DFT results

Formula & Symmetry & Case & Method & Remark & Result \\
\hline
vanadium nitride & P$\bar{6}$m2 & Mo at an interstitial site & RPBE on r²SCAN geometries & not checked against measurements; it pushes an atom of V off its site & dissolution energy of Mo, referenced to bulk Mo 10.03 eV \\
pentatitanium trisilicide & P6$_3$/mcm & sulfur trapped by the silicon vacancy, 9 Ti and 2 Si around the S atom, energy to form the vacancy counted, S$_2$ gas as the S source, removed Si placed in a pure Si reservoir & r²SCAN+rVV10 on rescaled r²SCAN geometries & not checked against measurements & solution energy without ZPE correction -1.64 eV; energy of solution corrected for zero-point vibrations using r2SCAN frequencies -1.61 eV \\
MoP & P-6m2 & F trapped at a vacancy of P, F next to 6 Mo and 1 P, including the vacancy's formation, F taken from F2 gas, removed P referred to the pure element & r²SCAN & not checked against measurements & solution energy without ZPE correction 0.97 eV; solution energy E$_{sol}$ including zero-point energy 0.99 eV \\
tantalum nitride & P$\bar{6}$m2 & Sb at an interstitial site & PBEsol on r²SCAN geometries & not checked against measurements; it pushes an atom of N off its site & dissolution energy of Sb, referenced to bulk Sb 14.37 eV \\
purple plague & Fm$\bar{3}$m & Mg-for-Al substitution & PBEsol on r²SCAN geometries & not checked against measurements & dissolution energy of Mg with elemental bulk Mg and Al as reference states 0.07 eV \\
platinum dialuminide & Fm$\bar{3}$m & Cd-for-Al substitution & r²SCAN & not checked against measurements & dissolution energy of Cd with elemental bulk Cd and Al as reference states 1.34 eV \\
V2N & P-31m & interstitial Ge & r²SCAN & not checked against measurements & dissolution energy of Ge, referenced to bulk Ge 4.87 eV \\
Ti & P63/mmc & P trapped at a vacancy, P next to 12 Ti, including the vacancy's formation, P taken from P2 gas & PBEsol on rescaled r²SCAN geometries & not checked against measurements & solution energy without ZPE correction -3.14 eV; energy of solution corrected for zero-point vibrations using r2SCAN frequencies -3.13 eV \\
excess Au atom dissolved in fluorosilicate glass (SiOF) at 7% F & - & net charge -1, Fermi energy at midgap, cell average over ground-state sites & r²SCAN+rVV10 on r²SCAN geometries & not checked against measurements; the glass is a bond-switching model & dissolution energy relative to bulk Au 3.83 eV; solution energy referenced to the isolated Au atom 0.02 eV \\
titanium diboride & P6/mmm & Os-for-B substitution & r²SCAN & not checked against measurements; may not be converged with the cell's size & dissolution energy of Os with elemental bulk Os and B as reference states 8.20 eV \\
GeSe$_2$ glass & - & one N2 molecule, most stable location in one simulation box, center-to-nearest-atom distance in undisturbed glass: 3.28 Å, shortest contact: N···Se 3.33 Å & rev-vdW-DF2 on r²SCAN+rVV10 geometries & not checked against measurements; a learned potential made the glass & E(host + dissolved gas) − E(host) − E(free gas) -0.13 eV \\
Al$_2$SiO$_5$ glass & - & one Kr atom, most stable location in one simulation box, center-to-nearest-atom distance in undisturbed glass: 2.47 Å, shortest contact: Kr···O 2.85 Å & rev-vdW-DF2 on r²SCAN+rVV10 geometries & not checked against measurements; a learned potential made the glass; bonds of the glass change; counted from a lower form of the glass & E(host + dissolved gas) − E(host) − E(free gas) 1.10 eV \\